compound  space group  system  theory  remark  result
an isolated pair of neutral P and V atoms  -  lowest electronic state found, relative to the separate atoms  scalar-relativistic LDA  not checked against measurements  interaction energy (1.6 Å apart) -0.418 eV; interaction energy (1.8 Å apart) -3.469 eV; interaction energy (2 Å apart) -4.236 eV
wurtzite GaN  -  Cu_Ga, charge -1, 1 unpaired electron, no free-carrier scattering, 1e20 defects/cm³, averaged over directions  r2SCAN + T-matrix and Boltzmann transport  this method missed its lab check on dopants that give free carriers; leaves out scattering by the defect's spin or reorientation  lattice thermal conductivity at 300 K (with only the defect's mass change) 236 W/(m K)
ordered Hf0.5Zr0.5O2  No. 2  F_i, an ordered alloy  HSE06  the guest may have taken a host atom's site  distance from the F atom to its nearest neighbour, Hf (charge +1) 2.16 Å
clean TiN (100) facet  -  reaction iPrOH → OiPr* + H* (by O-H scission, with the H going to the surface's N; iPrOH = isopropanol), 1.16 nm² cell, gas at 10 Pa  transition-state theory on optB88-vdW//r2SCAN+rVV10  r2SCAN+rVV10 missed its lab check on sticking probabilities; its electronic state is in doubt; the product can fall back, so it assumes a further step that takes 1 s  log10 of the net rate per site in s⁻¹, ignoring competing reactions (150 °C) -3.1; log10 of the net rate per site in s⁻¹, ignoring competing reactions (250 °C) -5.0; log10 of the net rate per site in s⁻¹, ignoring competing reactions (350 °C) -6.2; log10 of the net rate per site in s⁻¹, ignoring competing reactions (450 °C) -7.0
β-Si3N4  -  Pt_Si, net spin 1 μB at charge -3 and 0 μB at charge -4  HSE06  an unsure charge correction  transition level above valence band (-3/-4) 4.34 eV; transition level below conduction band (-3/-4) 1.43 eV
ZnO (P63mc) with H on 6.25% of the O sites (2.6×10²¹ cm⁻³)  -  periodic array of neutral dopants, at the undoped r2SCAN lattice, site symmetry 3m  r2SCAN  the same calculation in HSE06 missed its lab check; another form is close in energy, and other methods may prefer it  change from spin-orbit coupling in the optical effective mass (undoped host with as many electrons in rigid bands) 0.0 %
the reaction CH2CH(CH2)O* → CH2CH(CH)O* + H* on Mo(111)  -  -  rev-vdW-DF2  not checked against measurements  reaction energy (each species adsorbed separately) -0.18 eV
non-crystalline In-Ga oxide of metal composition In:Ga = 1:5  -  O atom (bonded to 1 In and 2 Ga; 2.78 Å from the defect) at interstitial H (charge +1; as a hydroxyl; nearest metals In at 2.4 Å, Ga at 2.5 Å, In at 2.6 Å, Ga at 3.0 Å and Ga at 3.4 Å)  r2SCAN  not checked against measurements; a learned potential made the glass; without the cell's charged background, about 0.2 eV higher per unit of positive charge; with the core hole its sign may differ  initial-state O 1s binding-energy shift (relative to its element's mean in the defect-free film) -0.07 eV; initial-state O 1s binding-energy shift (relative to the same atom without the defect) 0.20 eV
an adatom of Ti on free-standing monolayer PdSe2 (pentagonal)  -  -  rev-vdW-DF2  not checked against measurements  formation energy when neutral (from hcp Ti) -0.30 eV
gas-phase reaction La(NEt2)3 + H2O → La(NEt2)2(OH) + HNEt2  -  -  r2SCAN-D4//PBE0-D3(BJ)  not checked against measurements  reaction enthalpy at 298 K -72.2 kJ/mol
baddeleyite (ZrO2)  -  Vac_O-mediated N_O diffusion, path: the lowest for long-range travel within one plane, charge +1  r2SCAN  a rival form or path lies close; not checked against measurements  migration volume (positive if pressure raises the barrier) -3.4 Å³; slope of the migration barrier with tensile biaxial strain in the (001) plane -42 meV/%; slope of the migration barrier with tensile strain under uniaxial stress along [100] 8 meV/%
bare Ru(0001) slab  -  reaction Ru(EtCp)2 → C14H17Ru* + H* (by C-H scission; Ru(EtCp)2 = bis(ethylcyclopentadienyl)ruthenium), 1.01 nm² cell  RPBE//r2SCAN+rVV10  not checked against measurements  reaction energy (from the separated reactants to the adsorbed products, with the surface annealed) 0.83 eV
gas-phase reaction WF3Cl3 → WF3Cl2 + Cl  -  -  ωB97M-V//PBE0-D3(BJ) in PySCF  -  bond dissociation enthalpy at 298 K 241.5 kJ/mol
clean Si(001)-2×1, strained by −1.5% in its plane  -  reaction Ge2H6(g) → GeH3* + GeH3* (dissociative adsorption; the two halves go to facing atoms of two dimer rows) at whichever two nearby dimer atoms give the lowest path (bare Si and bare Si), 2.29 nm² cell  r2SCAN+rVV10  a state with two lone dangling bonds may have a lower, spin-polarized form  length of the new Ge-Si bond in the product (shorter of two) 2.38 Å; length of the new Ge-Si bond in the product (longer of two) 2.38 Å
a single Ru adatom on two layers of pseudomorphic Mo on Ta(110)  -  -  PBEsol  not checked against measurements; the added element's arrangement is assumed  hopping diffusion barrier in the easiest direction 0.642 eV
IrAl  No. 221  freestanding 1.95 nm thick membrane with (100) surface orientation, made, 13 atomic layers, both faces Al-terminated  RPBE on rescaled r2SCAN geometries  this method missed its lab check on elements' work functions; the relaxation wasn't fully converged  work function 4.13 eV
isolated neutral Zr–Tl atom pair  -  lowest electronic state found, spin-unrestricted  scalar-relativistic r2SCAN  -  net number of unpaired spins (0.8 Å apart) 3; net number of unpaired spins (0.9 Å apart) 3; net number of unpaired spins (1 Å apart) 3; net number of unpaired spins (1.1 Å apart) 3; net number of unpaired spins (1.2 Å apart) 3; net number of unpaired spins (1.3 Å apart) 5
antipolar Pbca phase of ZrO2 with Gd substituted on 6.25% of the cation sites and 1.56% of the O sites vacant for charge compensation  -  clamped to the polar phase's (001) plane at -2% biaxial strain, in its own lowest orientation, one quasi-random Zr30Gd2O63 cell  PBEsol  not checked against measurements  shortest edge of the pseudocubic cell 4.975 Å; middle edge of the pseudocubic cell 5.157 Å; longest edge of the pseudocubic cell 5.274 Å
gas-phase dissociative electron attachment e⁻ + Si(OMe)3(OAc) → Si(OMe)3 + OAc⁻  -  -  PBE0-D3(BJ)//ωB97X-D3(BJ)  not checked against measurements  thermochemical threshold energy at 0 K 2.08 eV
α-cristobalite SiO2(101) with 4.9 single silanols per nm²  -  N atom (in C7H19HfN2O; bonded to 2 C and Hf; one of 2 alike) of the adsorbed product of the step O-Hf(NEtMe)3* + MeOH → O-Hf(NEtMe)2(OMe)* + HNEtMe (earlier: Hf(NEtMe)4 binds at O-H and loses NEtMe as HNEtMe), coverage 0.61 per nm²  r2SCAN+rVV10  the product may have lower forms  shortest bond length N-C 1.45 Å; longest bond length N-C 1.46 Å; bond length N-Hf 2.02 Å; height above the adsorbate-free surface's top heavy atom 2.6 Å
α-MoSi2  I4/mmm  -  r2SCAN+rVV10//rev-vdW-DF2  not checked against measurements  harmonic free energy of formation at 200 °C -0.485 eV/atom; harmonic free energy of formation at 300 °C -0.482 eV/atom; harmonic free energy of formation at 400 °C -0.480 eV/atom
Au  No. 225  extrinsic stacking fault (ESF) on (111)  r2SCAN  not checked against measurements  fault energy 31.6 mJ/m²; fault energy before relaxation 35.0 mJ/m²
Y2Rh3Sn5  No. 36  r2SCAN structure, axes a < c < b  PBEsol + Boltzmann transport with a constant mean free path  not checked against measurements  transverse orbital magnetoresistance Δρ/ρ (averaged over three axes, with field times mean free path at 100 T nm) 3.8 %; transverse orbital magnetoresistance Δρ/ρ (averaged over three axes, with field times mean free path at 1000 T nm) 85 %; longitudinal orbital magnetoresistance Δρ/ρ (averaged over three axes, with field times mean free path at 100 T nm) 1.5 %; longitudinal orbital magnetoresistance Δρ/ρ (averaged over three axes, with field times mean free path at 1000 T nm) 25 %
Si(NH2)(OH)2-N(SiH3)2 + H3O⁺ acid hydrolysis reaction in water (Si–N cleavage, silicon nitride cluster model)  -  3 further explicit waters, etchant at 1 mol/L, associative path  LC-ωPBE-D3(BJ)/SMD//B3LYP-D4  this method missed its lab check; in ωB97M-V/SMD it lies below a neighboring minimum, so is no barrier from that side  Gibbs energy of the second transition state relative to the separated reactants (H transfer, 25 °C) 1.7 kJ/mol